Calculated properties

Compound, System, Theory, Highest occupied level of the slab's upper half (relative to vacuum) [eV], Lowest unoccupied level of the slab's upper half (relative to vacuum) [eV]
"hydroxylated monoclinic ZrO2(001), with 7.5 bridging OH per nm², after replacing 0.9 OH per nm² by Cl", 1.07 nm² surface cell, r²SCAN+rVV10, -7.14, -3.03